crystal  symmetry  method  result
KNiTc2O8  C2/m  r2SCAN+U  ⟨q$_{Bader}$⟩(K) 0.90 e; ⟨q$_{Bader}$⟩(Ni) 1.41 e; ⟨q$_{Bader}$⟩(Tc) 2.50 e; ⟨q$_{Bader}$⟩(O) -0.92 e
MgZr$_4$Pd  P4/mmm  DFT (r2SCAN)  ⟨q$_{Bader}$⟩(Mg) 1.05 e; ⟨q$_{Bader}$⟩(Pd) -1.57 e
BaRh  Cmcm  DFT (r2SCAN)  ⟨q$_{Bader}$⟩(Ba) 1.12 e; ⟨q$_{Bader}$⟩(Rh) -1.12 e
CsTlZnBr4  P21/m  r2SCAN+rVV10  ⟨q$_{Bader}$⟩(Cs) 0.86 e; ⟨q$_{Bader}$⟩(Tl) 0.71 e; ⟨q$_{Bader}$⟩(Zn) 1.00 e; ⟨q$_{Bader}$⟩(Br) -0.64 e